Calculations on Al4PAs2Sb (Pm, no. 6) with revPBE yield a hole eff. mass (directional harmonic avg.) of 0.286 mₑ.
Calculations on Ti2Pt2SiGe (P-4m2, no. 115) with DFT-r2SCAN yield a hole eff. mass (directional harmonic avg.) of 0.655 mₑ, a Hill-averaged shear modulus GH of 72.35 GPa, an E_Hill of 190.6 GPa, a C11 of 283.9 GPa and a C12 of 95.35 GPa.
As measured, TiO2 (anatase, I41/amd) has a hole mass of 0.8 m_e. Calculations on fluorite titanium dioxide (Fm-3m, no. 225) with DFT-PBE yield a hole eff. mass (directional harmonic avg.) of 0.570 mₑ.
With optB88-vdW, we obtain for BiSbS3 (C2, no. 5) (biaxially strained by +3% in the (001) plane) a hole eff. mass (directional harmonic avg.) of 0.732 mₑ.